First-principles data

monoclinic Co2Pd2Ni3 (C2/m) was studied in EAM (force field), where its bulk modulus equals 160 GPa.
Within SCAN+rVV10, half-Heusler TiPtGe (F-43m) (+1.2% shear strain between [001] and [110]) is found to have a calculated smallest direct gap of 2.021 eV.
monoclinic AgAlSnS4 (C2) was studied in HSE06, where its density equals 3.734 g/cm³, its mean distance to the nearest neighbour equals 2.307 Å, its lattice constant a equals 8.014 Å, its lattice constant b equals 10.65 Å, its lattice constant c equals 12.58 Å and its β of the conventional cell equals 108.5 °.
Within LDA, cubic CaAlCl6 (Fm-3m) is found to have a formation energy of -1.77 eV per atom.
MgY2Ag (I-4m2) was studied in PBEsol, where its formation energy equals -0.11 eV per atom.
Within HSE12, rhombohedral KZn4P3 (R-3m) is found to have a calculated smallest direct gap of 1.662 eV.
Within PET-OMat-S (machine-learned potential), orthorhombic K2AgAuS2 (Ama2) is found to have a formation energy of -0.65 eV per atom.
monoclinic Sn2GeSe3 (C2/m) (Immm order) was studied in PBEsol, where its volume equals 24.6 Å³ per atom.